Computed values

We ran PBE0-D3(BJ)/SMD//B3LYP-D4 with no outer waters and a literature proton hydration energy on the aqueous-phase conversion of [Ce(SO4)2(H2O)6]⁻ to [Ce(SO4)2(OH)(H2O)5]²⁻ with release of H⁺ (ligand, in any protonation state: sulfate) (remark: the same calculation in ωB97M-V/SMD missed its lab check; the method's mean absolute error on like measurements is 4.1 log units) and found that its acid dissociation constant (pKa) at 25 °C is 14.8.
We ran ωB97M-V/SMD//B3LYP-D4 with no outer waters and a literature proton hydration energy on the formation of [La(OH)4(H2O)]⁻ from [La(OH)3(H2O)4] in aqueous solution with release of 2 H2O and one H⁺ (remark: this method missed its lab check; the method's mean absolute error on like measurements is 4.1 log units) and found that its acid dissociation constant (pKa) at 25 °C is 9.1 and its standard free energy of reaction (ΔG°_r, 25 °C) is 52.1 kJ/mol.
When the aqueous equilibrium [Pb(NH3)2(H2O)2]²⁺ + H2O ⇌ [Pb(NH3)2(OH)(H2O)2]⁺ + H⁺ is calculated with ωB97M-V/SMD//B3LYP-D4 with 12 explicit outer waters (remark: this method missed its lab check; the method's mean absolute error on like measurements is 1.6 log units), the acid dissociation constant (pKa) at 25 °C is 6.1 and the standard free energy of reaction (ΔG°_r, 25 °C) is 34.7 kJ/mol.
When the aqueous-phase conversion of [VO2(OH)2]⁻ to [VO3(OH)]²⁻ with release of H⁺ is calculated with PBE0-D3(BJ)/SMD//B3LYP-D4 with no outer waters and a literature proton hydration energy (remark: the same calculation in ωB97M-V/SMD missed its lab check; the method's mean absolute error on like measurements is 4.1 log units), the acid dissociation constant (pKa) at 25 °C is 16.6.
We ran ωB97M-V/SMD//B3LYP-D4 with 12 explicit outer waters plus a DLPNO-CCSD(T) correction found without them on the aqueous equilibrium [Si(H2SiO4)(OH)3]⁻ ⇌ [SiO(H2SiO4)(OH)2]²⁻ + H⁺ (ligand, in any protonation state: silicate) (remark: the same calculation in ωB97M-V/SMD missed its lab check; the method's mean absolute error on like measurements is 1.9 log units) and found that its acid dissociation constant (pKa) at 25 °C is 12.8.
When the aqueous-phase conversion of [AsO2(HO2)(OH)]⁻ to [AsO3(HO2)]²⁻ with release of H⁺ (ligand, in any protonation state: peroxide) is calculated with PBE0-D3(BJ)/SMD//B3LYP-D4 with no outer waters and a literature proton hydration energy (remark: the same calculation in ωB97M-V/SMD missed its lab check; the method's mean absolute error on like measurements is 4.1 log units), the acid dissociation constant (pKa) at 25 °C is 13.7.
When the dissociation of aqueous [AsO(OH)3] into H⁺ and [AsO2(OH)2]⁻ is calculated with ωB97M-V/SMD//B3LYP-D4 with 12 explicit outer waters (remark: this method missed its lab check; the method's mean absolute error on like measurements is 1.6 log units), the acid dissociation constant (pKa) at 25 °C is 3.7 and the standard free energy of reaction (ΔG°_r, 25 °C) is 21.2 kJ/mol.
We ran PBE0-D3(BJ)/SMD//B3LYP-D4 with 12 explicit outer waters on the aqueous equilibrium [Ba(H2O)9]²⁺ ⇌ [Ba(OH)(H2O)7]⁺ + H2O + H⁺ (remark: the same calculation in ωB97M-V/SMD missed its lab check; the method's mean absolute error on like measurements is 2.2 log units) and found that its acid dissociation constant (pKa) at 25 °C is 11.3.
We ran LC-ωPBE-D3(BJ)/SMD//B3LYP-D4 with no outer waters and a literature proton hydration energy on the reaction [Fe(NH3)(H2O)5]³⁺ ⇌ [Fe(NH3)(OH)(H2O)4]²⁺ + H⁺ in aqueous solution (remark: the same calculation in ωB97M-V/SMD missed its lab check; the method's mean absolute error on like measurements is 4.1 log units) and found that its acid dissociation constant (pKa) at 25 °C is -5.1.
We ran DLPNO-CCSD(T)/CBS//B3LYP-D4 plus ωB97M-V/SMD solvation with no outer waters and a literature proton hydration energy on the aqueous equilibrium [SnF3(OH)(H2O)2] ⇌ [SnF3(OH)2(H2O)]⁻ + H⁺ (remark: the same calculation in ωB97M-V/SMD missed its lab check; the method's mean absolute error on like measurements is 4.4 log units) and found that its acid dissociation constant (pKa) at 25 °C is 1.1.
When the acid dissociation [Pt(H2O)4]²⁺ ⇌ [Pt(OH)(H2O)3]⁺ + H⁺ in water is calculated with PBE0-D3(BJ)/SMD//B3LYP-D4 with 12 explicit outer waters (remark: the same calculation in ωB97M-V/SMD missed its lab check; the method's mean absolute error on like measurements is 2.2 log units), the acid dissociation constant (pKa) at 25 °C is 0.5.
We ran ωB97M-V/C-PCM//B3LYP-D4 with no outer waters and a literature proton hydration energy on the aqueous equilibrium [CoCl4(H2O)2]⁻ ⇌ [CoCl4(OH)]²⁻ + H2O + H⁺ (remark: the same calculation in ωB97M-V/SMD missed its lab check; a closed shell was kept, though an open one is lower; a structure keeps a stray imaginary mode) and found that its acid dissociation constant (pKa) at 25 °C is 4.0.
We ran LC-ωPBE-D3(BJ)/SMD//B3LYP-D4 with no outer waters and a literature proton hydration energy on the acid dissociation [Ni(H2O)6]²⁺ ⇌ [Ni(OH)(H2O)5]⁺ + H⁺ in water (remark: the same calculation in ωB97M-V/SMD missed its lab check; the method's mean absolute error on like measurements is 4.1 log units) and found that its acid dissociation constant (pKa) at 25 °C is 10.7.
We ran ωB97M-V/C-PCM//B3LYP-D4 with no outer waters and a literature proton hydration energy on the acid ionization of [Ga(OH)3(H2O)2] to [Ga(OH)4]⁻ and H⁺ with loss of H2O in aqueous solution (remark: the same calculation in ωB97M-V/SMD missed its lab check) and found that its acid dissociation constant (pKa) at 25 °C is 1.2.
When the aqueous-phase conversion of [Ni(C2H3O2)(H2O)5]⁺ to [Ni(C2H3O2)(OH)(H2O)4] with release of H⁺ (ligand, in any protonation state: acetate) is calculated with PBE0-D3(BJ)/SMD//B3LYP-D4 with 12 explicit outer waters (remark: the same calculation in ωB97M-V/SMD missed its lab check; the method's mean absolute error on like measurements is 2.2 log units), the acid dissociation constant (pKa) at 25 °C is 6.9.
When the reaction [Co(NH3)4(H2O)2]³⁺ ⇌ [Co(NH3)4(OH)(H2O)]²⁺ + H⁺ in aqueous solution is calculated with PBE0-D3(BJ)/SMD//B3LYP-D4 with no outer waters and a literature proton hydration energy (remark: the same calculation in ωB97M-V/SMD missed its lab check; the method's mean absolute error on like measurements is 4.1 log units), the acid dissociation constant (pKa) at 25 °C is 2.4.
We ran r2SCAN-D4/SMD//B3LYP-D4 with no outer waters and a literature proton hydration energy on the aqueous deprotonation with ligand loss [Fe(C2H7O7P2)(OH)(H2O)4]⁺ → [Fe(C2H6O7P2)(OH)(H2O)3] + H2O + H⁺ (ligand, in any protonation state: 1-hydroxyethane-1,1-diphosphonate) (remark: the same calculation in ωB97M-V/SMD missed its lab check; the method's mean absolute error on like measurements is 4.0 log units) and found that its acid dissociation constant (pKa) at 25 °C is -2.2.
When the ionization of aqueous C2H4O2S to C2H3O2S⁻ and H⁺ (ligand, in any protonation state: thioglycolate) is calculated with PBE0-D3(BJ)/SMD//B3LYP-D4 with no outer waters and a literature proton hydration energy (remark: the same calculation in ωB97M-V/SMD missed its lab check; the method's mean absolute error on like measurements is 3.8 log units), the acid dissociation constant (pKa) at 25 °C is 7.2.
We ran ωB97M-V/SMD//B3LYP-D4 with no outer waters and a literature proton hydration energy on the acid dissociation [VCl(H2O)5]²⁺ ⇌ [VCl(OH)(H2O)4]⁺ + H⁺ in water (remark: this method missed its lab check; the method's mean absolute error on like measurements is 4.1 log units) and found that its acid dissociation constant (pKa) at 25 °C is -4.4 and its standard free energy of reaction (ΔG°_r, 25 °C) is -25.1 kJ/mol.
We ran LC-ωPBE-D3(BJ)/SMD//B3LYP-D4 with no outer waters and a literature proton hydration energy on the aqueous equilibrium [Cr(HO2)2(H2O)4]⁺ ⇌ [Cr(HO2)2(OH)(H2O)3] + H⁺ (ligand, in any protonation state: peroxide) (remark: the same calculation in ωB97M-V/SMD missed its lab check; the method's mean absolute error on like measurements is 4.1 log units) and found that its acid dissociation constant (pKa) at 25 °C is 6.1.
We ran DLPNO-CCSD(T)/CBS//B3LYP-D4 plus ωB97M-V/SMD solvation with no outer waters and a literature proton hydration energy on the aqueous-phase conversion of [SnCl(H2O)3]⁺ to [SnCl(OH)(H2O)2] with release of H⁺ (remark: the same calculation in ωB97M-V/SMD missed its lab check; the method's mean absolute error on like measurements is 4.4 log units) and found that its acid dissociation constant (pKa) at 25 °C is 2.7.
When the aqueous-phase conversion of [Au(H2O)2]⁺ to [Au(OH)(H2O)] with release of H⁺ is calculated with PBE0-D3(BJ)/SMD//B3LYP-D4 with 12 explicit outer waters (remark: the same calculation in ωB97M-V/SMD missed its lab check; the method's mean absolute error on like measurements is 2.2 log units), the acid dissociation constant (pKa) at 25 °C is 3.9.
We ran DLPNO-CCSD(T)/CBS//B3LYP-D4 plus ωB97M-V/SMD solvation with no outer waters and a literature proton hydration energy on the aqueous equilibrium [Al(C2O4)(H2O)4]⁺ ⇌ [Al(C2O4)(OH)(H2O)3] + H⁺ (ligand, in any protonation state: oxalate) (remark: the same calculation in ωB97M-V/SMD missed its lab check; the method's mean absolute error on like measurements is 4.4 log units) and found that its acid dissociation constant (pKa) at 25 °C is 1.5.
We ran PBE0-D3(BJ)/SMD//B3LYP-D4 with no outer waters and a literature proton hydration energy on the aqueous equilibrium [In(SO4)(H2O)5]⁺ ⇌ [In(SO4)(OH)(H2O)4] + H⁺ (ligand, in any protonation state: sulfate) (remark: the same calculation in ωB97M-V/SMD missed its lab check; the method's mean absolute error on like measurements is 4.1 log units) and found that its acid dissociation constant (pKa) at 25 °C is 2.8.
We ran r2SCAN-D4/SMD//B3LYP-D4 with no outer waters and a literature proton hydration energy on the dissociation of aqueous [MnO3(OH)] into H⁺ and [MnO4]⁻ (remark: the same calculation in ωB97M-V/SMD missed its lab check; the method's mean absolute error on like measurements is 4.0 log units) and found that its acid dissociation constant (pKa) at 25 °C is -9.2.
When the aqueous-phase conversion of [Fe(C3H2O4)(H2O)4]⁺ to [Fe(C3H2O4)(OH)(H2O)3] with release of H⁺ (ligand, in any protonation state: malonate) is calculated with r2SCAN-D4/SMD//B3LYP-D4 with 12 explicit outer waters (remark: the same calculation in ωB97M-V/SMD missed its lab check; the method's mean absolute error on like measurements is 2.6 log units), the acid dissociation constant (pKa) at 25 °C is 3.0.
When the aqueous-phase conversion of [SiO(OH)3]⁻ to [SiO2(OH)2]²⁻ with release of H⁺ is calculated with ωB97M-V/SMD//B3LYP-D4 with 12 explicit outer waters (remark: this method missed its lab check; the method's mean absolute error on like measurements is 1.6 log units), the acid dissociation constant (pKa) at 25 °C is 12.5 and the standard free energy of reaction (ΔG°_r, 25 °C) is 71.4 kJ/mol.
We ran PBE0-D3(BJ)/SMD//B3LYP-D4 with 12 explicit outer waters on the aqueous hydrolysis step [WO3(H3SiO4)]⁻ + H2O → [WO3(H2SiO4)(H2O)]²⁻ + H⁺ (ligand, in any protonation state: silicate) (remark: the same calculation in ωB97M-V/SMD missed its lab check; the method's mean absolute error on like measurements is 2.2 log units) and found that its acid dissociation constant (pKa) at 25 °C is 16.2.
When the aqueous equilibrium [Co(C3H4N2)(H2O)5]²⁺ ⇌ [Co(C3H4N2)(OH)(H2O)4]⁺ + H⁺ (ligand, in any protonation state: imidazole) is calculated with ωB97M-V/SMD//B3LYP-D4 with no outer waters and a literature proton hydration energy (remark: this method missed its lab check; the method's mean absolute error on like measurements is 4.1 log units), the acid dissociation constant (pKa) at 25 °C is 9.4 and the standard free energy of reaction (ΔG°_r, 25 °C) is 53.7 kJ/mol.
We ran ωB97M-V/SMD//B3LYP-D4 with no outer waters and a literature proton hydration energy on the aqueous equilibrium [WOF4(H2O)] ⇌ [WOF4(OH)]⁻ + H⁺ (remark: this method missed its lab check; the method's mean absolute error on like measurements is 4.1 log units) and found that its acid dissociation constant (pKa) at 25 °C is -6.1 and its standard free energy of reaction (ΔG°_r, 25 °C) is -35.0 kJ/mol.
When the aqueous-phase conversion of [In(C2O4)(H2O)4]⁺ to [In(C2O4)(OH)(H2O)3] with release of H⁺ (ligand, in any protonation state: oxalate) is calculated with ωB97M-V/SMD//B3LYP-D4 with 12 explicit outer waters plus a DLPNO-CCSD(T) correction found without them (remark: the same calculation in ωB97M-V/SMD missed its lab check; the method's mean absolute error on like measurements is 1.9 log units; a structure keeps a stray imaginary mode), the acid dissociation constant (pKa) at 25 °C is 4.6.
We ran PBE0-D3(BJ)/SMD//B3LYP-D4 with 12 explicit outer waters on the acid dissociation [Au(OH)(H2O)3]²⁺ ⇌ [Au(OH)2(H2O)2]⁺ + H⁺ in water (remark: the same calculation in ωB97M-V/SMD missed its lab check; the method's mean absolute error on like measurements is 2.2 log units) and found that its acid dissociation constant (pKa) at 25 °C is -2.9.